C2/c YNbO4(010) on Cm B4C(010) by r²SCAN+rVV10 with HSE06 band edges → valence offset (film less substrate) -2.79 eV, conduction offset (film less substrate) -1.39 eV